Calculated properties

SG4 gives a neutral Cr vacancy (14-fold site) in Mo4Cr5 (I4/mmm) (27-atom cell, Mo-rich) (remark: doubtful: it includes the strain energy of another functional's geometry) a defect formation energy of 2.85 eV.